Simulation summary

Formula, Space group, Theory, Computed bandgap [eV], experiment
As2O3, P21, G0W0 with spin-orbit coupling, 5.34, "As2O3 (monoclinic, P21/c): band gap 4.0 eV"
TlFe(CO₃)(SeO₃), R3, r2SCAN+U+rVV10, 2.22, -